Simulation summary

According to r2SCAN+rVV10 with HSE06 band edges, a P42/mnm Bi2MgO6(100)/R-3c Al2O3(01-12) heterostructure has a conduction offset (film less substrate) of -6.10 eV.